the Ti-N bond-breaking reaction in wet etching of an oxidized titanium nitride surface (modeled as the cluster TiF3-NH2) by aqueous HF (3 further explicit waters, etchant at 1 mol/L, a path on which the metal first binds the new group) was studied in r2SCAN-D4/SMD//B3LYP-D4 (remark: this method missed its lab check; the metal has fewer neighbors than in many solids, so may react far more easily than its film; the metal may hold too few waters; ωB97M-V's barriers on metals are below measured ones), where its Gibbs energy barrier at 25 °C (largest rise from the reactants or any minimum reached first) equals 60.2 kJ/mol and its log10 of the Eyring rate per bond in s⁻¹ (25 °C, 1 mol/L of etchant) equals 2.3.